Q: What does PET-OMat-S (machine-learned potential) give for Pb5Si6 (C2/c, no. 15) (at 6 GPa)?
A: The average volume per atom is 22 Å³/atom.

Task: estimate the r2SCAN meta-GGA result for K2HgZnAs2 (P-6m2).
Answer: E_form -0.5 eV per atom

Task: estimate the PBE+D3 result for Ga3PAsSb (Imm2, no. 44).
Answer: average volume per atom 25 Å³/atom

Task: estimate the DFT (PBEsol) result for YSc2Al3N6 (C2/m, no. 12) (-2% biaxial strain in the (001) plane).
Answer: hole conductivity effective mass (directional harmonic mean) 0.452 m_0, energy relative to the unstrained structure 13.66 meV/atom and average in-plane stress (σxx + σyy)/2 (tensile > 0) -10.69 GPa